tantalum niobium silicide (Ta2NbSi6) (C222, no. 21), (001) slab, 19.8 Å thick by DFT-PBE -> work function 4.21 eV
ZnNiAs2Te2 (Pmn2_1, no. 31), (100) slab, 6.5 Å thick by DFT-PBEsol -> work function 4.51 eV
Y3LaO4I4 (I4mm, no. 107) by HSE03 (remark: doubtful: it includes the strain energy of another functional's geometry) -> energy of mixing from LaOI and YOI in the P4/nmm structure 10.62 meV/atom
Mg2GeHfO6 (R3, no. 146), substitutional Ga impurity at the Hf site (Ga(Hf)), 1 of 4 replaced by optB86b-vdW (remark: doubtful: it includes the strain energy of another functional's geometry) -> substitution energy 6.92 eV